Simulation summary

[PBEsol on HSE06 geometries] m-HfO₂, W interstitial, charge -1, spin 1/2, about C1 symmetry: total spin population on the Hf atoms = 0.10 electrons, total spin population on the O atoms = 0.29 electrons, total spin population on the W atoms = 0.61 electrons